We ran GGA-PBE on Hf2 O8 Ti1 V1 (space group Cm) (remark: doubtful) and found that its mean electron effective mass is 2.80 m_e.

When a (11-20)-oriented Cr1 Li1 S1 Se1 surface (space group R3m) (7.2 Å slab) is calculated with r²SCAN, the largest spin moment on one atom is 3.151 μB.

We ran PBEsol+D3 on the (110) surface of zinc-blende GaN (space group F-43m) (9.5 Å film) (remark: doubtful: it includes the strain energy of another functional's geometry) and found that its surface energy is 2.3 J/m2.

When neutral K(i) in H2 K1 Na1 S2 (space group Pm) (pure-element reservoirs, 36-atom supercell) is calculated with r²SCAN (remark: doubtful: it includes the strain energy of another functional's geometry), the formation energy is 0.7 eV.

We ran GGA-PBEsol on a (010)-oriented As4 Ga3 In1 surface (space group Cm) (4.1 Å slab) and found that its ionization energy is 5.4 eV.

When the (10-10) surface of AuScO2 (space group P63/mmc) (5.6 Å film) is calculated with GGA-PBEsol, the surface energy is 0.7 J/m2.

We ran HSE06@PBE on a nanosheet of In4 S1 Te3 (remark: doubtful) and found that its ionization energy is 5.6 eV.

We ran GGA-PBE on Hg1 Te8 Zn7 (space group Pm) and found that its calculated widest gap near the Fermi level is 0.724 eV and its calculated gap between filled and empty levels is 0.724 eV.